crystal	space group	case	theory	remark	result
YCrTiO5	Pbam	calculated at 600 K	r2SCAN+U	-	single-grain lattice thermal conductivity κl (a axis, 100 nm grain) 2.0 W m⁻¹ K⁻¹; single-grain lattice thermal conductivity κl (b axis, 100 nm grain) 3.3 W m⁻¹ K⁻¹; κL along c in a single 100 nm grain 2.6 W m⁻¹ K⁻¹
KLuO2	R-3m	calculated at 600 K	DFT (r2SCAN)	-	κ-weighted median phonon group velocity for transport along the most conductive direction 2.3 km s⁻¹; τ_median of heat carriers along the axis of largest κ 3.9 ps
Zr(PO4)F	C2/c	calculated at 600 K	DFT (r2SCAN)	-	phonon thermal conductivity 2.4 W m⁻¹ K⁻¹; κL (isotopically pure) 2.4 W m⁻¹ K⁻¹; lattice contribution to the thermal conductivity with 100 nm grains 2.1 W m⁻¹ K⁻¹; lattice contribution to the thermal diffusivity 0.90 mm²/s; constant-volume heat capacity 2.62 MJ/(m³ K); specific-heat-weighted anharmonic phonon linewidth in percent of frequency 5.2
orthorhombic MgSiN2	Pna21	-	DFT (r2SCAN)	-	fixed-lattice el-ph contribution to dE_g/dT at room temperature -0.47 meV/K; fixed-lattice el-ph contribution to ΔEg(ZPR) -424 meV; electron-phonon renormalization of the band gap at room temperature (fixed lattice) -492 meV
Cu2In2TeS3	C2	-	r2SCAN with spin–orbit coupling	The undoped crystal's own electrons and holes change the coefficient by 10 μV/K or more up to 10¹⁹ per cm³ at 600 K and up to 10²⁰ at 900 K, and the second set's often at heavier doping and lower temperature too. Those values, of which some even have their sign reversed, hang on the gap, and on giving electrons and holes the same relaxation time. r2SCAN usually makes a gap too narrow. HSE06 gives these bands a gap of 1.01 eV	undoped conductivity σ divided by scattering time τ at room temperature 0.0030 ×10¹⁸ per Ω m s; undoped conductivity σ divided by scattering time τ at 600 K 0.20 ×10¹⁸ per Ω m s; undoped conductivity σ divided by scattering time τ at 900 K 0.95 ×10¹⁸ per Ω m s
SrMgH4	Cmc21	-	DFT (r2SCAN)	without LO-TO splitting	highest-frequency Γ mode without LO–TO splitting 1431 cm^-1
Ta3SBr7	Cm	electrons in the conduction band	r2SCAN with spin–orbit coupling	The undoped crystal's own electrons and holes change the coefficient by 10 μV/K or more up to 10¹⁹ per cm³ at 900 K, and the second set's often at heavier doping and lower temperature too. Those values hang on the gap, and on giving electrons and holes the same relaxation time. r2SCAN usually makes a gap too narrow. HSE06 gives these bands a gap of 1.58 eV	900 K Seebeck coefficient when doped to 1e+18 carriers per cubic centimeter -373 μV/K; 900 K Seebeck coefficient when doped to 1e+19 carriers per cubic centimeter -508 μV/K; 900 K Seebeck coefficient when doped to 1e+20 carriers per cubic centimeter -360 μV/K; 900 K Seebeck coefficient when doped to 1e+21 carriers per cubic centimeter -156 μV/K
MnIn2GaO6	P1	-	r2SCAN+U and HSE06	signs depend on the cell's orientation	piezoelectric constant d21 0.1 pC/N; piezoelectric constant d22 -0.4 pC/N; piezoelectric constant d23 -0.5 pC/N; piezoelectric constant d24 -3.6 pC/N; piezoelectric constant d25 0.0 pC/N; piezoelectric constant d26 2.2 pC/N